Calculated properties

According to AM05, TaZr2C2 (C2/c) (remark: doubtful: it includes the strain energy of another functional's geometry) has a formation energy of -0.75 eV/atom.